First-principles data

Task: estimate the DFT-r2SCAN result for cubic Bi1 Er1 Pt1 in F4̄3m ((001)-plane biaxial strain: -2%).
Answer: magnetic moment per atom 1.0 μ_B/atom